A tin-for-germanium substitution (SnGe) in tetragonal Ti2Ge [I4/mmm] (1/10 substitution) was studied in PET-OMat-S (machine-learned potential), where its substitution energy equals 1.1 eV.
Within SCAN, a tin-for-iridium substitution (SnIr) in cubic IrMgNaH6 [F-43m] (1/4 substitution) (remark: doubtful: it includes the strain energy of another functional's geometry) is found to have a substitution energy of 7.3 eV.
Within DFT-PBEsol, Au substituting for Ga (4-fold site) in Sr2ZnGa3Al4 [P-4m2] (1 in 12) is found to have a substitution energy of -0.7 eV.
A potassium-for-cesium substitution (KCs) in trigonal ordered Cs0.5Rb0.5ZnP [P-3m1] (1/4 substitution) was studied in hybrid DFT (HSE06) (remark: doubtful: it includes the strain energy of another functional's geometry), where its substitution energy equals 0.0 eV.
A palladium-for-silicon substitution (PdSi) in K2NiF4-type Ca2SiO4 (1/5 substitution) was studied in hybrid DFT (HSE06), where its substitution energy equals 8.5 eV.
A platinum-for-tungsten substitution (PtW) in D019 Ir3W (1/6 substitution) was studied in hybrid DFT (HSE06) (remark: doubtful: it includes the strain energy of another functional's geometry), where its substitution energy equals 2.3 eV.
Within AM05, a titanium-for-molybdenum substitution (TiMo) in Chevrel-phase Mo3Te4 (1/12 substitution) (remark: doubtful: it includes the strain energy of another functional's geometry) is found to have a substitution energy of -0.6 eV.
Within DFT (LDA), an arsenic-for-silicon substitution (AsSi) in tetragonal Al2SiSe [I-42d] (1/8 substitution) (remark: doubtful: it includes the strain energy of another functional's geometry) is found to have a substitution energy of -0.5 eV.